formula & symmetry & theory & min. optical phonon freq. at Γ (imag. as negative) [1/cm] \\
\hline
Al3 Sc5 & #123 & MACE-MPA-0 (machine-learned potential) & 82.76 \\